Al2CuRh in P4/mmm by PBEsol → atomic volume 13 Å3/atom
CGeSn2 in R3m by r2SCAN → E_form 0.6 eV/atom